Computed values

| compound | space group | functional | spin–orbit lowering of the HSE06 gap E_g [eV] |
|---|---|---|---|
| HfTi₂N₄ | Cmcm | HSE06 with spin-orbit coupling | 0.00 |